| compound | space group | case | theory | remark | result |
|---|---|---|---|---|---|
| gas-phase addition reaction of MoOF<sub>4</sub> with HCl giving Mo(OH)ClF<sub>4</sub> | - | - | transition-state theory with Eckart tunneling on PW6B95-D3(BJ)//ωB97X-D3(BJ) | not checked against measurements; may be far slower at low pressure | log10 of the rate constant in cm³ molecule⁻¹ s⁻¹ (100 °C, high-pressure limit) -28.1; log10 of the rate constant in cm³ molecule⁻¹ s⁻¹ (200 °C, high-pressure limit) -25.0; log10 of the rate constant in cm³ molecule⁻¹ s⁻¹ (300 °C, high-pressure limit) -22.9; log10 of the rate constant in cm³ molecule⁻¹ s⁻¹ (400 °C, high-pressure limit) -21.4 |
| amorphous SiO2 between TiN(001) electrodes with 1.7 more O per nm² | - | Si atom (bonded to 3 O at 1.59 to 1.74 Å and 1 Si at 2.36 Å; 1.4 Å from the defect's centre; 2.9 Å into the amorphous SiO2 from the electrode's outer plane) at an O vacancy (3.8 Å into the amorphous SiO2 from the electrode's outer plane) in a stack | PBEsol ΔSCF on r2SCAN geometries | atoms' shifts narrowly missed their lab check; one small model of the interface; the oxide's binding energies are probably too high | core-level Si 2p binding energy (from the Fermi level, calibrated to one measured line) 102.21 eV |
| ordered Hf<sub>0.5</sub>Zr<sub>0.5</sub>O<sub>2</sub> | Pc, No. 7 | Ga replacing Hf (Ga<sub>Hf</sub>), polar orthorhombic phase, Hf and Zr in alternate (001) planes, charge 0, spin 1/2, about C1 symmetry, nucleus: Ga with 6 O at 1.98 to 2.05 Å, part of the defect, 2.03 Å from the atom with the most spin | DD-PBE0 on HSE06 geometries | a lower, rearranged state exists | quadrupole coupling eQVzz/h of ⁶⁹Ga 12.6 MHz; net spin on the atom (in its Voronoi cell) -0.009 electrons |
| gas-phase dissociative electron attachment e⁻ + MgH(OEt) → MgH⁻ + OEt | - | - | CCSD(T)//ωB97X-D3(BJ) | not checked against measurements; a structure keeps a stray imaginary mode | thermochemical threshold energy at 0 K 3.41 eV |
| gas-phase reaction Ru(CO)5 → Ru(CO)4 + CO | - | - | PBE0-D3(BJ) | - | Ru-C distance to the leaving ligand in the reactant 1.942 Å; total Wiberg-Mayer bond order to the leaving ligand 0.80; relaxed force constant of the bond that breaks 254 N/m; Bader charge on the leaving ligand in the reactant -0.11 e; electronic dissociation energy to unrelaxed fragments 231 kJ/mol |
| Ga atom dissolved interstitially in amorphous SiBCN with 8% H content | - | E<sub>F</sub> = E<sub>CBM</sub> − E<sub>g</sub>/2 | DD-PBE0 on r2SCAN geometries | not checked against measurements; the glass is a bond-switching model; the guest binds to a flaw of the glass in some cells | most stable charge state 1 e |
| organosilicate glass (SiCOH) with CH2 as a quarter of its bridges (modelled as Si32C16O48H32) | - | reaction Si-O + NH3 → Si-NH2 + H-O of one molecule with one Si-O bond, at one 1.62 Å bond picked for a low transition state, with the attacked Si bonded to 4 O, and the leaving O to 2 Si at an angle of 135° to the bond | r2SCAN+rVV10 | this method missed its lab check on reaction energies; the glass is a bond-switching model | reaction energy (from the free gas and the empty glass, negative if favourable) 0.31 eV |
| gaseous HfI(NMe2) | - | name: (dimethylamido)iodohafnium | B2GP-PLYP-D3(BJ)//ωB97X-D3(BJ) | not checked against measurements; probably a little low, as the bonds to iodine come out too short | vertical electron affinity 0.54 eV |